| Compound | Theory | Remark | Result |
|---|---|---|---|
| the gas-phase reaction ZnMe(NEtMe) → ZnMe(NHMe) + C2H4 | ωB97M(2)//PBE0-D3(BJ) | not checked against measurements | reaction enthalpy change, ΔH$_{rxn}$ (298 K) 85.8 kJ mol⁻¹ |
| gas-phase reaction CH3CHO → CH3 + HCO | rev-vdW-DF2//PBE0-D3(BJ) | - | molar enthalpy of reaction at 298 K 349.1 kJ mol⁻¹ |
| gas-phase reaction MoCp2Cl2 → MoCpCl2 + Cp | r2SCAN-D4//PBE0-D3(BJ) | not checked against measurements | molar enthalpy of reaction at 298 K 233.6 kJ mol⁻¹ |
| gas-phase reaction Si(OMe)3(OEt) → Si(OH)(OMe)3 + C2H4 | ωB97M(2)//PBE0-D3(BJ) | not checked against measurements | reaction enthalpy change, ΔH$_{rxn}$ (298 K) 57.5 kJ mol⁻¹ |